1. Sr2BiI (R-3m), temperature: 900, bands: hse06, carriers: electrons, doping: 19: strained cells' levels (r2SCAN, without spin-orbit coupling) electron deformation potential 3.1 eV
2. ZnAl2SnAs4 (I-4), temperature: 300, bands: hse06, carriers: electrons, doping: 19: strained cells' levels (r2SCAN, without spin-orbit coupling) electron deformation potential 3.7 eV
3. HgTe4 (P3_121), temperature: 300, bands: hse06, carriers: electrons, doping: 19: strained cells' levels (r2SCAN, without spin-orbit coupling) electron deformation potential 1.2 eV
4. PdSeS (P2_12_12_1), temperature: 900, bands: hse06, carriers: electrons, doping: 19: strained cells' levels (r2SCAN, without spin-orbit coupling) electron deformation potential 2.5 eV
5. TlInSe2 (I4/mcm): strained cells' levels (r2SCAN, without spin-orbit coupling) electron deformation potential 4.1 eV
6. PdBr2 (Pnma): strained cells' levels (r2SCAN, without spin-orbit coupling) electron deformation potential 0.5 eV
7. MoSI (F-43m), temperature: 900, bands: hse06, carriers: electrons, doping: 19: strained cells' levels (r2SCAN, without spin-orbit coupling) electron deformation potential 2.6 eV
8. Zn2AuGaTe4 (I-42m), temperature: 900, bands: hse06, carriers: electrons, doping: 19: strained cells' levels (r2SCAN, without spin-orbit coupling) electron deformation potential 7.3 eV